{"compound": "intermediate for Zn-Te bond breaking in aqueous HBr etching of ZnTe (cluster model Zn(OH)(H2O)2-TeH)", "system": "3 further explicit waters, etchant at 1 mol/L, its parts already together, a path on which the metal first binds the new group; at this point: with the bond whole and a new group other than water on the metal", "method": "B3LYP-D4/C-PCM", "interatomic distance r(Zn-Te) for the bond to the departing group [angstrom]": 2.601, "new-bond length d(Zn–Br) [angstrom]": 2.442, "bond angle between the newly attached and departing groups [deg]": 126}